gaseous EtCp, name: ethylcyclopentadienyl radical
functional: binary-encounter-Bethe (BEB) theory on Hartree-Fock orbitals with an ωB97M-V threshold
remark: not checked against measurements; its ionization threshold is unsure
energy of the electron-impact ionisation cross-section maximum: 74 eV

interstitial C near SiO2 on the (0001) and (000-1) faces of 4H-SiC, 1.0 Å into the amorphous SiO2 from interface 1, the Si face, (0001), of 4H-SiC against SiO2, bonded to 1 H + 1 O + 1 Si at charge +2, bonded to 1 O + 3 Si at charge -2
functional: HSE
remark: one site in one model; one charge is only metastable; the defect moves or rebonds away from this site; this method missed its lab check
+1/0 trap level above the valence band edge of 4H-SiC: -0.12 eV
ε(+1/0) relative to the conduction band minimum of 4H-SiC, measured downward: 3.25 eV
+1/0 trap level above the valence band edge of amorphous SiO2: 2.10 eV
(+1/0) charge transition level below the CBM of amorphous SiO2: 5.37 eV
0/-2 trap level above the valence band edge of 4H-SiC: 4.01 eV
ε(0/-2) relative to the conduction band minimum of 4H-SiC, measured downward: -0.88 eV

gas-phase addition reaction of MoO2I2 with NH3 giving Mo(NH2O)(OH)I2
functional: ωB97X-D3(BJ)
q_Hirshfeld(Mo) in the product: 0.57 e
q_Hirshfeld(N) in the product: -0.10 e

amorphous In-Ga-Zn-O (In:Ga:Zn = 3:1:2), O atom (bonded to 2 In and 2 Zn; 3.38 Å from the defect) at an O vacancy (charge +2; the missing O was bonded to 1 In, 1 Ga and 2 Zn; nearest metals Zn at 2.6 Å, Zn at 2.9 Å, Ga at 3.1 Å, In at 3.1 Å and In at 3.4 Å)
functional: r²SCAN
remark: such values missed their lab check; a learned potential made the glass; includes a lasting rearrangement of the glass
¹⁷O QCC (C_Q): 3.41 MHz
electric field gradient asymmetry parameter: 0.35

graphite(0001), one impact of a neutral 14 eV Ar atom, incident at 45° from the normal, on a line that passes 2.00 Å from C at the top and 1.01 Å from C at the top, slab at 0 K, depths below the host's highest atom, negative above it
functional: r2SCAN molecular dynamics
remark: one trajectory, not a mean
lattice kinetic energy of the slab at time 45.6 fs: 3.66 eV
lattice kinetic energy of the slab at time 57.7 fs: 3.13 eV
lattice kinetic energy of the slab at time 69.6 fs: 3.23 eV
lattice kinetic energy of the slab at time 81.5 fs: 3.70 eV
lattice kinetic energy of the slab at time 93.2 fs: 3.48 eV
lattice kinetic energy of the slab at time 105 fs: 3.29 eV

a-SiO2 (normal density, bond-switching model), one NH3 molecule, guest stationary in the most stable position of one cell, its centre 2.28 Å from the nearest atom of the empty glass, nearest guest–host pair N–Si at 2.01 Å
functional: r2SCAN+rVV10
remark: the glass is a bond-switching model
7th highest harmonic normal-mode frequency of the gas species with the glass network fixed: 770 cm^-1
8th highest harmonic normal-mode frequency of the gas species with the glass network fixed: 760 cm^-1
9th highest harmonic normal-mode frequency of the gas species with the glass network fixed: 380 cm^-1
10th highest harmonic normal-mode frequency of the gas species with the glass network fixed: 250 cm^-1
11th highest harmonic normal-mode frequency of the gas species with the glass network fixed: 230 cm^-1
12th highest harmonic normal-mode frequency of the gas species with the glass network fixed: 200 cm^-1

I_Cu in the outermost atomic layer of Cu(111), structural relaxation displaces iodine from the site
functional: rev-vdW-DF2
I height above the topmost atoms of the clean surface: 1.55 Å
I off-centering distance: 1.55 Å
nearest I–Cu separation: 2.97 Å
I Bader charge: -0.28 e
Δr_max (host atoms): 0.04 Å

the aqueous equilibrium [Ru(H2O)6]³⁺ + F⁻ ⇌ [RuF(H2O)5]²⁺ + H2O
functional: r2SCAN-D4/SMD//B3LYP-D4 with no outer waters
remark: the same calculation in ωB97M-V/SMD missed its lab check; the method's mean absolute error on like measurements is 8.8 log units
log K for binding at 25 °C: 23.4